KLi2BN2 (space group I4/mmm) by PET-OMAD-S+D3(BJ) (machine-learned potential) => bulk modulus 69 GPa
SrPd4Ag (space group F-43m) by DFT-PBEsol => bulk modulus 120 GPa